{"formula": "HfZrTa2Se8", "sg": "P2/m", "case": "+3% biaxial strain parallel to (001)", "xc": "r2SCAN+D3(BJ)", "volume per atom [Å3/atom]": 24.6}